Simulation summary

TiIrCoSi (F-43m), Ge atom occupying a Si lattice site, 1 in 8 | r2SCAN (remark: not the ground state) | lattice constant a 5.944 Å | mean distance from the doped site to its 8 nearest neighbours 2.611 Å | change in volume per atom 0.561 %
Sc$_3$Ir$_2$In$_3$, slab model of the (10-10) surface, about 13 Å thick (on the ordered crystal's own axes) | PBEsol | lattice constant a 3.259 Å | lattice constant b 7.396 Å | mean distance to the nearest neighbour 2.719 Å | height between the outermost atoms 11.46 Å